DFT results

[r2SCAN] RhNi3, (100)-oriented film, ~8 Å thick ({0001} of the parent hexagonal lattice), outermost Ni replaced by Co: electronic DOS in a window of about ±0.2 eV centered on the Fermi energy = 0.964 states/eV per atom, spin polarisation of the electronic states near the Fermi level = -70.95 %, max. atomic spin moment m_s = 2.067 Bohr magnetons
[HSE06] rhombohedral Hf2TiVN4 in R-3m, rhombohedral, (11-20) face, film thickness 7.7 Å (remark: doubtful): WF = 3.06 eV
[r²SCAN+SOC] hexagonal Hf6RuGa2 in P-62m, hexagonal, germanium-on-gallium substitution, 1 of 6 replaced: electronic DOS in a window of about ±0.4 eV centered on the Fermi energy = 0.858 states/eV per atom
[LDA] Ti2CSi MAX phase, gallium-on-silicon substitution, 1 of 8 replaced: electronic DOS in a window of about ±0.4 eV centered on the Fermi energy = 0.375 states/eV per atom
[optB88-vdW] rhombohedral InBiO2 in R-3m, rhombohedral: electronic DOS in a window of about ±0.4 eV centered on the Fermi energy = 0.139 states/eV per atom
[rVV10] monoclinic VSn3SSe7 in Pm, monoclinic: heat of formation = -0.38 eV atom⁻¹
[HSE06] Zn2OS in I-42d, (110) surface, 5.2 Å film: calculated band gap E_g = 3.14 eV [experimental value: ZnO0.5S0.5 (alloy): band gap 2.6 eV (film)]
[PET-OMat-S (machine-learned potential)] rhombohedral Sn3Si5Ge8 in R3m, rhombohedral, arsenic-on-germanium substitution (site 5 of 8), 1 of 24 replaced: substitution energy E_sub = 0.33 eV
[BLYP] trigonal NaSr2Ta3O9 in P-3m1, trigonal: electronic DOS in a window of about ±0.4 eV centered on the Fermi energy = 0.195 states/eV per atom
[r2SCAN] monoclinic Hf5C3Si2 in C2/m, monoclinic, neutral carbon vacancy defect (site 2 of 2), calculated in a cell of 30 atoms: electronic DOS in a window of about ±0.4 eV centered on the Fermi energy = 0.353 states/eV per atom
[r²SCAN+D3(BJ)-ATM] TiPt2Se3Te3 in P3m1, neutral Ti-on-Te antisite (site 3 of 3), 36-atom cell, from the pure elements (remark: doubtful: it includes the strain energy of another functional's geometry): energy of formation = 0.04 eV
[r2SCAN] τ-Co23B6, arsenic-on-cobalt substitution (next to 3 B), 1 of 23 replaced: lattice parameter along the a axis = 10.43 Å, average distance from the dopant site to its 3 nearest neighbors = 2.254 Å, volume change per atom = 1.892 %
[PBEsol] α-HfSb2, (010) face, film thickness 3.7 Å: electronic DOS in a window of about ±0.2 eV centered on the Fermi energy = 0.833 states/eV per atom
[PET-OMat-S (machine-learned potential)] orthorhombic SrSnCdSb2 in Cmc2_1, orthorhombic: heat of formation = -0.42 eV atom⁻¹
[PBEsol] Bi2InO4F in C2/m, (010) surface, 6.8 Å film: E_vac − E_VBM = 6.00 eV
[HSE06] tetragonal SiGeO4 in I-4, tetragonal: optical absorption threshold at 10 per micron = 7.953 eV, reflectivity R(λ = 589 nm) = 3.686 %, RI at 589 nm = 1.475, imaginary refractive index (589 nm) = 0.000, RI at 193 nm = 1.604